[rev-vdW-DF2//r2SCAN+rVV10] amorphous Si3N4 with 4.3 NH2 and 4.3 NH per 100 Å² of surface, HfCl4 adsorbed on a full inhibitor layer of benzenethiol (bound by PhSH + NH2* → C6H5S* + NH3; 3.4 per nm²), less one molecule per cell,, 1.16 nm² surface unit cell (remark: not checked against measurements; one patch of a glass that a learned potential made; the slab has a lower form): E_ads of the molecule (negative = bound) = -1.14 eV
[ωB97M-V//r2SCAN+rVV10] amorphous SiO2 with 4.1×10¹⁴ OH/cm², isopropoxodimethylaluminium adsorbed on a full inhibitor layer of (dimethylamino)trimethylsilane (bound by SiMe3(NMe2) + H* → SiC3H9* + C2H7N; 2.8 per nm²), less one molecule per cell,, 1.45 nm² surface unit cell (remark: not checked against measurements; one patch of a glass that a learned potential made; the slab has a lower form): E_ads of the molecule (negative = bound) = -1.15 eV
[optB88-vdW//r2SCAN+rVV10] bare Cu(111), RuO4 adsorbed on a full inhibitor layer of benzenethiol (bound by PhSH → C6H5S* + ½ H2; 5.4 per nm²), less one molecule per cell,, 1.48 nm² cell (remark: not checked against measurements; it binds more strongly between the inhibitors; the adsorbed precursor is ionized, so this holds only at about one per cell): E_ads of the molecule (negative = bound) = -0.84 eV
[RPBE//r2SCAN+rVV10] bare Ru(0001) surface, bis(cyclopentadienyl)cobalt adsorbed, 1.01 nm² surface unit cell (remark: not checked against measurements): E_ads of the molecule (negative = bound) = 0.03 eV
[HSE06-D3(BJ)//r2SCAN+rVV10] amorphous Al2O3 with 7.2×10¹⁴ OH/cm², MoOCl4 adsorbed on a full inhibitor layer of acetylacetone (enol) (bound by Hacac + OH* → C5H7O2* + H2O; 3.6 per nm²), 1.11 nm² surface unit cell (remark: not checked against measurements; one patch of a glass that a learned potential made; the adsorbed precursor is ionized, so this holds only at about one per cell; the slab has a lower form): E_ads of the molecule (negative = bound) = -1.02 eV
[optB88-vdW//r2SCAN+rVV10] clean TiN(100), MoCl5 adsorbed on a full inhibitor layer of thiophene (bound by thiophene → C4H3S* + ½ H2; 3.9 per nm²), less one molecule per cell,, 1.78 nm² surface unit cell (remark: not checked against measurements; its electronic state is in doubt): E_ads of the molecule (negative = bound) = -3.58 eV
[rev-vdW-DF2//r2SCAN+rVV10] bare W(110) surface, bis(ethylbenzene)molybdenum adsorbed on a full inhibitor layer of ethanol (bound by EtOH → C2H5O* + ½ H2; 6.7 per nm²), 1.48 nm² surface unit cell (remark: not checked against measurements): E_ads of the molecule (negative = bound) = -0.63 eV
[rev-vdW-DF2//r2SCAN+rVV10] amorphous Ta2O5 with 4.7×10¹⁴ OH/cm², tricarbonyl(trimethylenemethane)ruthenium adsorbed on a full inhibitor layer of bis(dimethylamino)dimethylsilane (bound by SiMe2(NMe2)2 + H* → SiC4H12N* + C2H7N; 3.1 per nm²), 1.27 nm² surface unit cell (remark: not checked against measurements; one patch of a glass that a learned potential made; the slab has a lower form): E_ads of the molecule (negative = bound) = -0.37 eV
[HSE06-D3(BJ)//r2SCAN+rVV10] amorphous HfO2 with 6.7×10¹⁴ OH/cm², diethyl sulfide adsorbed, 1.19 nm² surface unit cell (remark: not checked against measurements; one patch of a glass that a learned potential made): E_ads of the molecule (negative = bound) = -1.37 eV
[r2SCAN+rVV10] bare Ta(110) surface, aniline adsorbed, 1.23 nm² surface unit cell: E_ads of the molecule (negative = bound) = -3.91 eV
[r2SCAN+rVV10] bare Mo(110) surface, tricarbonyl(trimethylenemethane)ruthenium adsorbed on a full inhibitor layer of trimethoxy(propyl)silane (bound by Si(nPr)(OMe)3 → SiC5H13O2* + CH2O* + ½ H2; 2.0 per nm²), 1.54 nm² surface unit cell (remark: not checked against measurements): E_ads of the molecule (negative = bound) = -0.69 eV